Calculated properties

We ran HSE06 hybrid DFT on neutral antisite Au on the Sn sublattice (AuSn) (site 4 of 4) in Sn₈Cu₅Au₃ (P3̄m1, #164) (48-atom simulation cell) and found that its density of electronic states g(E) within roughly 0.4 eV on either side of the Fermi level is 0.292 states/eV per atom.

When an I dopant on a Br site (IBr) in HPbSeBr (C2/m, #12) (1-in-6 replacement) is calculated with r2SCAN+rVV10, the energy of substitution is 0.39 eV.

We ran r2SCAN meta-GGA on Re substituting for Pd (site 1 of 2) in D022 NbPd3 (I4/mmm) (1 in 27) and found that its lattice parameter a is 3.898 Å, its cell length c is 8.053 Å, its average distance from the impurity site to the 12 nearest atoms is 2.766 Å and its relative change in volume per atom is 0.186 %.

When Pd3Ge4 (R-3m) is calculated with r2SCAN meta-GGA, the E_f is -0.24 eV/atom.

We ran HSE06 hybrid DFT on NiRu₅ (R32, #155) (remark: doubtful: it includes the strain energy of another functional's geometry) and found that its E_f is 0.13 eV/atom.

When a Ge dopant on an As site (GeAs) (8-fold site) in InIr₄La₂As₃ (P4̄m2, #115) (1-in-12 replacement) is calculated with DFT (PBEsol), the energy of substitution is -0.05 eV.

We ran optPBE-vdW on the (110) surface of BaCa3Ge2 (Pmc21) (4.3 Å film) and found that its E_vac − E_F is 2.57 eV.

When the neutral Nb vacancy (VNb) in Mn₃Nb₆O₁₁ (P3̄m1, #164) (40-atom simulation cell) is calculated with r2SCAN+rVV10 (remark: not the ground state), the total magnetization of the cell is 29 μB and the largest single-site spin moment (m_max) is 4.349 μB.